{"formula": "LuAg4", "sg": "I4/m", "case": "(101) surface, 10.5 Å film", "xc": "PET-OMat-S (machine-learned potential)", "γ_surf [J/m^2]": 1.09}
{"formula": "Fe2Si", "sg": "P4/mmm", "case": "Co substituting for Fe (next to 12 Fe and 2 Si), 1 in 16", "xc": "PBEsol", "a [Å]": 2.760, "cell parameter along the c axis [Å]": 8.205, "mean dopant-site bond length (CN = 14) [Å]": 2.557, "lattice volume change on a per-atom basis [%]": -0.157}